* two-atom system of uncharged He and Br in free space, lowest state found, V(r)/(Z_1Z_2e²/4πε_0r): scalar-relativistic r2SCAN (remark: not checked against measurements) screening function at an interatomic distance of 0.07 Å 0.587, screening function at an interatomic distance of 0.1 Å 0.491, screening function at an interatomic distance of 0.125 Å 0.428, screening function at an interatomic distance of 0.15 Å 0.373, screening function at an interatomic distance of 0.2 Å 0.284, screening function at an interatomic distance of 0.25 Å 0.221
* two-atom system of uncharged Zn and Lu in free space, lowest state found, V(r)/(Z_1Z_2e²/4πε_0r): scalar-relativistic r2SCAN (remark: not checked against measurements) screening function at an interatomic distance of 2.4 Å 1.47e-05, screening function at an interatomic distance of 2.6 Å -2.05e-05, screening function at an interatomic distance of 2.8 Å -3.69e-05
* an isolated pair of neutral O and P atoms, lowest electronic state found, the interaction energy over the bare nuclei's repulsion: scalar-relativistic r2SCAN (remark: not checked against measurements) screening function at an interatomic distance of 0.35 Å 0.167, screening function at an interatomic distance of 0.4 Å 0.135, screening function at an interatomic distance of 0.45 Å 0.111, screening function at an interatomic distance of 0.5 Å 0.0930, screening function at an interatomic distance of 0.6 Å 0.0682, screening function at an interatomic distance of 0.7 Å 0.0496
* two-atom system of uncharged Ir and Hg in free space, lowest state found, V(r)/(Z_1Z_2e²/4πε_0r): scalar-relativistic r2SCAN (remark: not checked against measurements; lacks spin-orbit coupling, which matters here) screening function at an interatomic distance of 2 Å 7.63e-05, screening function at an interatomic distance of 2.2 Å 1.4e-05, screening function at an interatomic distance of 2.4 Å -1.46e-05, screening function at an interatomic distance of 2.6 Å -2.36e-05
* two-atom system of uncharged C and As in free space, lowest state found, V(r)/(Z_1Z_2e²/4πε_0r): scalar-relativistic r2SCAN (remark: not checked against measurements) screening function at an interatomic distance of 1.5 Å -0.00197
* two-atom system of uncharged Zn and Zr in free space, lowest state found, V(r)/(Z_1Z_2e²/4πε_0r): scalar-relativistic r2SCAN (remark: not checked against measurements) screening function at an interatomic distance of 0.7 Å 0.0231, screening function at an interatomic distance of 0.8 Å 0.0153, screening function at an interatomic distance of 0.9 Å 0.0105
* two-atom system of uncharged N and Ar in free space, lowest state found, V(r)/(Z_1Z_2e²/4πε_0r): scalar-relativistic r2SCAN (remark: not checked against measurements) screening function at an interatomic distance of 2.4 Å 0.000496, screening function at an interatomic distance of 2.6 Å 0.000246, screening function at an interatomic distance of 2.8 Å 0.000112, screening function at an interatomic distance of 3 Å 4.31e-05
* two-atom system of uncharged Rh and Os in free space, lowest state found, V(r)/(Z_1Z_2e²/4πε_0r): scalar-relativistic r2SCAN (remark: not checked against measurements; lacks spin-orbit coupling, which matters here) screening function at an interatomic distance of 1.1 Å 0.00319, screening function at an interatomic distance of 1.2 Å 0.00207, screening function at an interatomic distance of 1.3 Å 0.00131, screening function at an interatomic distance of 1.4 Å 0.000798, screening function at an interatomic distance of 1.5 Å 0.000457, screening function at an interatomic distance of 1.6 Å 0.000236
* an isolated pair of neutral Ni and Sb atoms, lowest electronic state found, the interaction energy over the bare nuclei's repulsion: scalar-relativistic r2SCAN (remark: not checked against measurements) screening function at an interatomic distance of 1.3 Å 0.00238, screening function at an interatomic distance of 1.4 Å 0.00158, screening function at an interatomic distance of 1.5 Å 0.00102, screening function at an interatomic distance of 1.6 Å 0.000610, screening function at an interatomic distance of 1.8 Å 0.000119, screening function at an interatomic distance of 2 Å -0.000104
* two-atom system of uncharged Sn and W in free space, lowest state found, V(r)/(Z_1Z_2e²/4πε_0r): scalar-relativistic r2SCAN (remark: not checked against measurements) screening function at an interatomic distance of 0.4 Å 0.0612, screening function at an interatomic distance of 0.45 Å 0.0475, screening function at an interatomic distance of 0.5 Å 0.0376, screening function at an interatomic distance of 0.6 Å 0.0245, screening function at an interatomic distance of 0.7 Å 0.0164, screening function at an interatomic distance of 0.8 Å 0.0110
* two-atom system of uncharged S and Ru in free space, lowest state found, V(r)/(Z_1Z_2e²/4πε_0r): scalar-relativistic r2SCAN (remark: not checked against measurements) screening function at an interatomic distance of 0.6 Å 0.0438, screening function at an interatomic distance of 0.7 Å 0.0310, screening function at an interatomic distance of 0.8 Å 0.0219, screening function at an interatomic distance of 0.9 Å 0.0149, screening function at an interatomic distance of 1 Å 0.00996, screening function at an interatomic distance of 1.1 Å 0.00663
* an isolated pair of neutral Rh and In atoms, lowest electronic state found, the interaction energy over the bare nuclei's repulsion: scalar-relativistic r2SCAN (remark: not checked against measurements) screening function at an interatomic distance of 0.35 Å 0.0947, screening function at an interatomic distance of 0.4 Å 0.0743, screening function at an interatomic distance of 0.45 Å 0.0601, screening function at an interatomic distance of 0.5 Å 0.0496, screening function at an interatomic distance of 0.6 Å 0.0340, screening function at an interatomic distance of 0.7 Å 0.0226
* an isolated pair of neutral C and Ag atoms, lowest electronic state found, the interaction energy over the bare nuclei's repulsion: scalar-relativistic r2SCAN (remark: not checked against measurements) screening function at an interatomic distance of 0.45 Å 0.0881, screening function at an interatomic distance of 0.5 Å 0.0733, screening function at an interatomic distance of 0.6 Å 0.0496, screening function at an interatomic distance of 0.7 Å 0.0324, screening function at an interatomic distance of 0.8 Å 0.0211, screening function at an interatomic distance of 0.9 Å 0.0139
* two-atom system of uncharged C and Rb in free space, lowest state found, V(r)/(Z_1Z_2e²/4πε_0r): scalar-relativistic r2SCAN (remark: not checked against measurements) screening function at an interatomic distance of 0.9 Å 0.0203, screening function at an interatomic distance of 1 Å 0.0140, screening function at an interatomic distance of 1.1 Å 0.00955, screening function at an interatomic distance of 1.2 Å 0.00654, screening function at an interatomic distance of 1.3 Å 0.00451, screening function at an interatomic distance of 1.4 Å 0.00313
* two-atom system of uncharged Te and Xe in free space, lowest state found, V(r)/(Z_1Z_2e²/4πε_0r): scalar-relativistic r2SCAN (remark: not checked against measurements) screening function at an interatomic distance of 2.4 Å 0.000111, screening function at an interatomic distance of 2.6 Å 6.92e-05, screening function at an interatomic distance of 2.8 Å 5.97e-05, screening function at an interatomic distance of 3 Å 3.37e-05, screening function at an interatomic distance of 3.25 Å 1.32e-05, screening function at an interatomic distance of 3.5 Å 3.64e-06
* two-atom system of uncharged C and Xe in free space, lowest state found, V(r)/(Z_1Z_2e²/4πε_0r): scalar-relativistic r2SCAN (remark: not checked against measurements) screening function at an interatomic distance of 0.45 Å 0.0909, screening function at an interatomic distance of 0.5 Å 0.0757, screening function at an interatomic distance of 0.6 Å 0.0527, screening function at an interatomic distance of 0.7 Å 0.0375, screening function at an interatomic distance of 0.8 Å 0.0278, screening function at an interatomic distance of 0.9 Å 0.0208